| compound | symmetry | functional | magnetic moment [μB/atom] |
|---|---|---|---|
| La₂Si₃O₉ | P6₃/m | PBE0 | 0.0 |